Formula & Space group & Theory & Result \\
\hline
rhombohedral Sc$_{6}$TaO$_{12}$ & R-3 & r²SCAN & DOS at the Fermi level 0.43 per eV per atom \\
orthorhombic LaRh$_{3}$GaB & Cmcm & r²SCAN & minimum Rh–B interatomic distance 2.04 Å; minimum Rh–Ga interatomic distance 2.41 Å; minimum La–Rh interatomic distance 2.99 Å \\
ZrIr3B4 & P63/m & r²SCAN & average atomic basin volume of zirconium from Bader analysis 11.3 Å³; average atomic basin volume of iridium from Bader analysis 16.3 Å³; average atomic basin volume of boron from Bader analysis 6.9 Å³ \\
monoclinic Sc$_{8}$Ni$_{2}$In & C2/m & r²SCAN & Sc 3d partial density of states at the Fermi level per eV per Sc atom 0.89; Ni 3d partial density of states at the Fermi level per eV per Ni atom 0.36; In 5s partial density of states at the Fermi level per eV per In atom 0.016; In 5p partial density of states at the Fermi level per eV per In atom 0.24 \\
Rb4PbP2Se8 & Ibam & r2SCAN+rVV10 & average atomic basin volume of rubidium from Bader analysis 28.7 Å³; average atomic basin volume of lead from Bader analysis 25.9 Å³; average atomic basin volume of phosphorus from Bader analysis 14.6 Å³; average atomic basin volume of selenium from Bader analysis 36.3 Å³ \\
orthorhombic MgNiGe$_{2}$ & Cmcm & r²SCAN & optical absorption per unit volume of a small spherical particle in water between 400 and 700 nm 13 μm²/μm³; optical absorption per unit volume of a small spherical particle in water between 700 and 1350 nm 4.4 μm²/μm³ \\
LuFe6Sn6 & P6/mmm & r²SCAN & maximum spin moment within an atomic sphere 2.71 μ_B; energy change from the most favourable altermagnetic order to the most favourable competing order -297 meV per magnetic atom \\
monoclinic Sc$_{6}$CO$_{3}$N$_{2}$ & C2/m & r²SCAN & DOS at the Fermi level 0.22 per eV per atom \\
trigonal CaIrAsO$_{6}$ & P-31c & r²SCAN & slope of E$_{g}$ versus pressure -5.6 meV/GPa; calculated hydrostatic deformation potential of the gap (dE_g/dlnV) 0.61 eV; calculated volume deformation potential of the minimum direct band gap 0.41 eV; slope of ln(magnetic moment) vs. ln(volume) 0.10; bulk modulus under hydrostatic loading 108 GPa \\
orthorhombic Mg$_{3}$RuGa$_{2}$ & Immm & r²SCAN & V$_{zz}$(Ru) 0.60 ×10²¹ V/m²; (V$_{xx}$ − V$_{yy}$)/V$_{zz}$ at the Ru site 0.43; unsigned quadrupole coupling constant (QCC) of Ru 6.71 MHz; highest NQR transition frequency for Ru 1.95 MHz; V$_{zz}$(Ga) -6.57 ×10²¹ V/m²; (V$_{xx}$ − V$_{yy}$)/V$_{zz}$ at the Ga site 0.38 \\
triclinic C$_{18}$H$_{34}$MgN$_{4}$O$_{14}$ & P-1 & r2SCAN+rVV10 shifted to the HSE06 gap & direct absorption onset at α = 1 μm⁻¹ 4.25 eV; calculated onset–gap separation (E$_{onset}$ − E$_{gap}$) 0.08 eV; direct absorption onset at α = 10 μm⁻¹ 4.26 eV; direct optical absorption coefficient α at λ = 589 nm 0.00 per μm; ideal solar conversion efficiency of a 0.5 micron thick PV cell without phonon-assisted absorption 0.0 % \\
orthorhombic Sc$_{2}$Cu$_{3}$ & Fdd2 & r²SCAN & unscreened Drude plasma frequency ħω_p 2.96 eV; minimum unscreened ħω_p over polarizations 2.80 eV; lowest plasmon energy ħω_pl 12.83 eV; plasmonic quality factor −ε$_{1}$/ε$_{2}$ at 633 nm 0.90; absorptance averaged over the solar spectrum in the opaque limit 35 %; T$_{vis}$ of a 10 nm film 40 % \\
Mn3Cr(PO4)6 & R3 & HSE & calculated direct band gap 1.04 eV \\
trigonal Sc$_{3}$InCN & P-3m1 & r²SCAN & unscreened Drude plasma frequency ħω_p 3.43 eV; minimum unscreened ħω_p over polarizations 0.50 eV; lowest plasmon energy ħω_pl 12.76 eV; plasmonic quality factor −ε$_{1}$/ε$_{2}$ at 633 nm 0.08; absorptance averaged over the solar spectrum in the opaque limit 48 %; T$_{vis}$ of a 10 nm film 39 % \\
monoclinic vanadium(II) phosphate & P2$_{1}$/c & r2SCAN+U & E above hull 23 meV atom⁻¹; density ρ 3.76 g cm⁻³ \\
Y2Pd3GaAl4 & P-4m2 & r²SCAN & V$_{zz}$(Y) 4.46 ×10²¹ V/m²; (V$_{xx}$ − V$_{yy}$)/V$_{zz}$ at the Y site 0.37; V$_{zz}$(Ga) -4.52 ×10²¹ V/m²; (V$_{xx}$ − V$_{yy}$)/V$_{zz}$ at the Ga site 0.00; unsigned quadrupole coupling constant (QCC) of Ga 18.7 MHz; highest NQR transition frequency for Ga 9.34 MHz \\
orthorhombic BaSr$_{2}$PbO$_{5}$ & Immm & r²SCAN & formation energy per atom -2.36 eV per atom \\
Na5Er4Si4O16F & I-4 & r²SCAN & B$_{0}$ 123 GPa \\
ScTaSn & P4/nmm & r²SCAN & Sn 5p orbital occupancy per atom 3.2; centre of gravity of the occupied Sn 5p states with respect to the Fermi energy -2.85 eV \\
monoclinic Rb$_{2}$NaYBr$_{6}$ & P2$_{1}$/c & r2SCAN+SOC & r²SCAN energy gap with spin-orbit interaction 4.84 eV \\
hexagonal Sc$_{3}$Mg$_{3}$Rh$_{2}$ & P-62m & r²SCAN & mean atomic volume 19.8 Å³/atom \\
trigonal TlOs(PO$_{4}$)$_{2}$ & P-3 & r²SCAN & ΔE to next VB (same spin) 0.31 eV \\
trigonal CaMgZn$_{2}$H$_{8}$ & P-3 & r2SCAN shifted to the HSE06 gap & long-wavelength limit of the optical refractive index n$_{∞}$ 1.94; ε$_{∞}$ 3.78; 589 nm refractive index 2.01; long-wavelength birefringence 0.036; refractive-index anisotropy at 589 nm 0.045; constringence 21 \\
monoclinic Ba$_{2}$SrLaSe$_{4}$ & P2/m & r2SCAN+rVV10 & shear modulus of elasticity 28.9 GPa; Young's modulus of elasticity 72.7 GPa; Poisson's ratio 0.26; density ρ 5.28 g cm⁻³; bulk modulus under hydrostatic loading 50.1 GPa; elastic anisotropy index Aᵁ 1.4 \\